Calculated properties

At the r2SCAN level, hexagonal CrBa3Se5(11-22) (space group P63/mcm, hexagonal) shows a surface formation energy of 0.50 J m-2.

According to PBEsol, tetragonal WTa4(110) (space group I4/m, tetragonal) has a surface formation energy of 2.91 J m-2.

At the r²SCAN+rVV10 level, monoclinic Er3Pr2Se6(131) (space group C2/m, monoclinic) shows a surface formation energy of 0.69 J m-2.

According to r2SCAN, cubic Cu5Ti(100) (space group F-43m, cubic) has a surface formation energy of 1.74 J m-2.

According to LDA, cubic GaIrTi6(111) (space group Pm-3, cubic) has a surface formation energy of 2.34 J m-2.

At the r²SCAN+rVV10 level, trigonal Bi3Se2S(0001) (space group P-3m1, trigonal) shows a surface formation energy of 0.15 J m-2.

According to r2SCAN, the (112) surface of Be2PbSiAs4 (space group I-4) has a surface formation energy of 0.82 J m-2.

At the r²SCAN+rVV10 level, the (100) surface of NdZnBi2 (space group P4/nmm) shows a surface formation energy of 0.59 J m-2.

According to PBEsol, orthorhombic Cr2Nb4Si5(110) (space group Ibam, orthorhombic) (spin-paired calculation) has a surface formation energy of 1.91 J m-2.

According to PBEsol, the (102) surface of CaNi2Ge2 (space group I4/mmm) (no spin) has a surface formation energy of 1.26 J m-2.

According to r2SCAN, tetragonal GeTe2(101) (space group I-42d, tetragonal) (remark: may be polar) has a surface formation energy of 0.40 J m-2.

According to r²SCAN+rVV10, the (110) surface of Bi2O2(BO3) (space group Cmc21) has a surface formation energy of 0.54 J m-2.

At the r2SCAN level, the (001) surface of Mn3Pd5 (space group Cmmm) shows a surface formation energy of 1.69 J m-2.

According to PBEsol, monoclinic Rh3Sc2Ge5(010) (space group C2/c, monoclinic) has a surface formation energy of 1.24 J m-2.

At the r2SCAN level, hexagonal AlFe3Nb2(10-13) (space group P63/mmc, hexagonal) shows a surface formation energy of 2.64 J m-2.

At the r2SCAN level, hexagonal Ni3YSi2(11-21) (space group P6/mmm, hexagonal) shows a surface formation energy of 1.71 J m-2.